Simulation summary

optB88-vdW run on Ca2LaYZn2 in Pm (remark: doubtful: it includes the strain energy of another functional's geometry) finished: E_mix (ref. CaLaZn and CaYZn, both I4mm) = 11.45 meV/atom
r²SCAN run on rhombohedral yttrium scandium oxide Y3ScO6 in No. 148, +2% [11-20] uniaxial strain, lateral dimensions fixed finished: strain energy = 4.583 meV/atom, applied uniaxial stress (σ > 0 for tension) = 5.131 GPa
PET-OMAD-S (machine-learned potential) run on orthorhombic Ag-Cu-Zn compound AgCuZn2 in No. 25 finished: lowest zone-center optical phonon frequency (negative if imaginary) = 96.16 cm⁻¹
HSE run on rhombohedral AsO3Y in No. 160, at the lattice parameters of InAsO3 finished: theoretical min. direct gap = 5.835 eV